ruthenium (#194), triangular Ru_10 adatom clusters on the (0001) surface, unreconstructed, monolayer-high, unfaulted stacking, 6×6 supercell, one with A-type edges (square microfacets) and the other with B-type edges (triangular microfacets) by PBEsol (remark: not checked against measurements; includes the corners and the periodic images) -> energy difference between A-step and B-step islands (EA − E_B) 1246 meV, energy of the A-step island relative to the B-step island, per interatomic spacing along the perimeter 92.9 meV
ring opening of cyclic C6* to a C6* chain on the Rh(111) surface, chain-C6: a chain of bare carbon atoms, ring-C6: a ring of bare carbon atoms by RPBE//rev-vdW-DF2 -> ETS − EIS, with the adsorbed reactant as initial state 1.17 eV
RhSi (P213), free-standing 1.08 nm thick (111) film, 16 atomic layers, unlike faces with the top one Rh-terminated and cut 0.81 Å above the next Si layer by r²SCAN (remark: this method missed its lab check on elements' work functions) -> WF (avg. of top and bottom faces) 4.87 eV
amorphous Ga-Zn oxide (Ga:Zn = 1:1), metal with the most spin at interstitial H (charge 0; with a neutral H atom or a hole on O) by r²SCAN (remark: a learned potential made the glass; the isotropic part lacks core polarization; such forms are almost never the stable ones; some sites aren't minima in HSE06; some sites ionize in HSE06) -> isotropic ⁶⁷Zn hyperfine coupling (mean over 8 sites where that is Zn) -24.0 MHz, isotropic ⁶⁷Zn hyperfine coupling (lowest of 8 sites where that is Zn) -51.0 MHz, isotropic ⁶⁷Zn hyperfine coupling (highest of 8 sites where that is Zn) 31.0 MHz, scatter (1σ) of the isotropic ⁶⁷Zn hyperfine coupling (over 8 sites where that is Zn) 27 MHz